Q: What does r2SCAN give for AgGa2As2 (Cmmm)?
A: The energy of formation is 0.2 eV/atom.

Task: estimate the r2SCAN result for SrAl2TiO6 (R32) (at 6 GPa).
Answer: hole mass (harmonic mean over directions) 1.323 m_e